DFT results

Calculations on the (100) surface plane of PtCo2Si2 [P4/mbm, #127] (d_slab = 6.6 Å) with PBEsol yield a density of states within about 0.2 eV of the Fermi level of 0.728 states/eV per atom, a spin polarisation near the Fermi level of -4.80 % and a largest spin moment on one atom of 0.664 μB.